Crystal & Symmetry & Case & Method & Remark & Result \\
\hline
Rb3Na3MnBr8 & R-3m, no. 166 & - & HSE06 hybrid DFT & - & calculated min. direct gap 4.57 eV \\
MgPt2Sn2 & C2/m & 119Sn Mössbauer spectrum & r2SCAN meta-GGA & - & δ(Sn) relative to CaSnO3 or SnO2 1.76 mm/s; Sn Mössbauer ΔE_Q -0.87 mm/s; V_zz(Sn) 9.62 ×10²¹ V/m²; Sn quadrupolar asymmetry parameter η_Q 0.78 \\
Er3Pd20P6 & Fm-3m, no. 225 & - & r2SCAN meta-GGA & - & mean Bader basin volume V_Bader of Er 14.7 Å3; mean Bader basin volume V_Bader of Pd 16.5 Å3; mean Bader basin volume V_Bader of P 12.3 Å3 \\
Zr2Ni21B6 & Fm-3m, no. 225 & - & r2SCAN meta-GGA & metallic, and in good metals electrons carry most of the heat & Wiedemann–Franz estimate of κ_e at T = 300 K 27 W m-1 K-1; bulk-to-shear modulus ratio 2.65; longitudinal elastic wave velocity (v_l) 6.54 km/s; transverse sound velocity 3.28 km/s; Debye sound velocity v_D 3.68 km/s; Debye temp. 508 K; minimum lattice thermal conductivity κ_min 1.6 W m-1 K-1 \\
KNiAsCl6 & P312, no. 149 & - & r2SCAN+U+rVV10 & - & avg. Bader charge (K) 0.87 e; avg. Bader charge (Ni) 1.19 e; avg. Bader charge (As) 1.37 e; avg. Bader charge (Cl) -0.57 e \\
Mn2Pd9Ag & P4/mmm, no. 123 & - & r2SCAN meta-GGA & - & formation energy per atom -0.26 eV atom⁻¹ \\
C8H17N3O5 & P21, no. 4 & - & r2SCAN+rVV10 shifted to the HSE06 gap & - & refractive index along the b axis at 589 nm 1.56; refractive index at 46° from [001] at a wavelength of 589 nm 1.58; refractive index at 589 nm in a direction 34° from the a axis 1.62 \\
In6ICl5 & C2/m, no. 12 & - & r2SCAN+rVV10 & - & volume 30.6 Å3/atom \\